[SCAN+rVV10] L12 CrNi3: electronic DOS in a window of about ±0.2 eV centered on the Fermi energy = 1.009 states/eV per atom, average Fermi velocity = 2.308 10⁵ m/s, spin polarisation in the vicinity of the Fermi level = 72.71 %, largest local magnetic moment (spin contribution) = 2.737 μ_B
[GGA-PBEsol] Mg3AuAl3Si2 [P-62m, #189]: electronic DOS in a window of about ±0.2 eV centered on the Fermi energy = 0.290 states/eV per atom, G_H = 46.66 GPa, Hill-averaged Young's modulus = 118.3 GPa, stiffness matrix element C11 = 152.6 GPa, stiffness matrix element C12 = 48.27 GPa, stiffness matrix element C13 = 53.30 GPa
[HSE] LaIrRh [Imma, #74]: electronic DOS in a window of about ±0.2 eV centered on the Fermi energy = 0.316 states/eV per atom
[GGA-PBEsol] TaNbSi2C4 [P3m1, #156] (remark: doubtful: the average over energy may be far from the value at the Fermi level itself, and can even change the other way): electronic DOS in a window of about ±0.2 eV centered on the Fermi energy = 0.317 states/eV per atom
[HSE] Pd5Ge [R32, #155]: electronic DOS in a window of about ±0.2 eV centered on the Fermi energy = 0.481 states/eV per atom
[BEEF-vdW] Pt2Cu5Ni [I4/mmm] (remark: doubtful: the average over energy may be far from the value at the Fermi level itself, and can even change the other way): electronic DOS in a window of about ±0.2 eV centered on the Fermi energy = 0.729 states/eV per atom
[LDA] Ti2HfGa5 [I4mm, #107]: electronic DOS in a window of about ±0.2 eV centered on the Fermi energy = 0.535 states/eV per atom
[r²SCAN] MnNi5P [P4/mmm]: electronic DOS in a window of about ±0.2 eV centered on the Fermi energy = 0.555 states/eV per atom, spin polarisation in the vicinity of the Fermi level = 3.47 %, largest local magnetic moment (spin contribution) = 3.780 μ_B